Within optB88-vdW//rev-vdW-DF2, the reaction cyclo[C(C)CCHC(CC)CHCH]* → CCHC(CC)CHCHCC* on Ru(0001) (remark: the same calculation in rev-vdW-DF2 missed its lab check) is found to have an activation barrier from the adsorbed reactant of 0.95 eV.

Within r²SCAN+rVV10//rev-vdW-DF2, the loss of one Br atom from adsorbed AlH$_2$Br to the Mo(110) surface, leaving AlH$_2$* and Br* (remark: the same calculation in rev-vdW-DF2 missed its lab check; only an estimate, as no saddle converged) is found to have an activation barrier from the adsorbed reactant of 0.16 eV and an energy of the transition state relative to the gas-phase reactant of -3.33 eV.